Calculated properties

LDA gives ZrSi3C4 [P-4m2] a calculated energy band gap of 0.37 eV.
HSE06 predicts that Mn2PtSn [F-43m] (remark: not the ground state) has a calculated energy band gap of 0.00 eV.
HSE06 gives TiNbMoRu [F-43m] a calculated energy band gap of 0.00 eV.
HISS gives PtCu3 [Cmmm] a calculated energy band gap of 0.00 eV. In experiments on PtCu3 (disordered fcc (A1), Fm-3m), the band gap is 0 eV (metallic, no gap).